Calculated properties

We ran PBE on orthorhombic SrSnO$_3$ in Pnma, No. 62 (-1% uniaxial strain along [010]) and found that its longest distance from Sr to its first shell of neighbours is 2.883 Å and its mean transverse strain is 0.278 %.
When SiGe in Pmma, No. 51 (+3.6% uniaxial strain along [001]) is calculated with PBE (remark: doubtful: the gap is so narrow that the bands may be crossed or inverted), the calculated smallest direct gap is 0.713 eV.
When HfSi2N4 in P21/m is calculated with HSE06@PBE, the calculated smallest direct gap is 3.609 eV.
We ran PBEsol on VWO5 in I4mm (remark: doubtful: it includes the strain energy of another functional's geometry) and found that its formation energy is -2.15 eV/atom.
We ran LDA on Zr$_5$C$_3$Si$_2$ in R-3m, No. 166 and found that its bulk modulus is 178 GPa.
We ran PBE+D3 on SbSn$_2$ in P2, No. 3 and found that its volume is 28.9 Å³/atom.
We ran PBE on a sheet of ReSTe (on the lattice of NbSTe) (remark: doubtful) and found that its net magnetic moment is 0.05 μB/atom.
When InTe in Fm-3m is calculated with r2SCAN, the density of states within about 0.2 eV of the Fermi level is 0.473 states/eV per atom and the mean Fermi velocity is 9.565 10⁵ m/s.
When TaSiC2 in Pm is calculated with r2SCAN, the density of states within about 0.4 eV of the Fermi level is 0.244 states/eV per atom.
When In$_2$Al$_8$P$_5$Sb$_5$ in Cm, No. 8 is calculated with PET-OMAD-S (machine-learned potential), the bulk modulus is 61 GPa.
We ran SevenNet-0 (machine-learned potential) on Fe$_3$Co$_3$Pb$_2$C$_2$ in Pmmm, No. 47 and found that its volume is 12.1 Å³/atom.
We ran PBE on Ta$_3$VN$_4$O$_4$ in Cm, No. 8 (+3% uniaxial strain along [010]) and found that its energy relative to the unstrained cell is 9.321 meV/atom and its uniaxial stress, positive in tension is 7.744 GPa.
When InAlSeTe in P3m1, No. 156 (+1.6% biaxial strain in the (0001) plane) is calculated with GLLB-SC, the mean electron effective mass is 0.15 m_e.
When CoNi$_2$Cu in P2/m, No. 10 is calculated with EAM (force field), the volume is 11.2 Å³/atom.
When Ru$_2$Rh$_3$Co$_3$ in P3m1, No. 156 (+1% biaxial strain in the (0001) plane) is calculated with PBEsol, the density of states within about 0.2 eV of the Fermi level is 1.259 states/eV per atom, the spin polarisation near the Fermi level is -22.27 %, the largest spin moment on one atom is 1.827 μB, the energy relative to the unstrained cell is 4.245 meV/atom and the mean in-plane stress, positive in tension is 5.473 GPa.
We ran PBE on La$_5$ScO$_9$ in P3m1, No. 156 and found that its volume is 15.8 Å³/atom.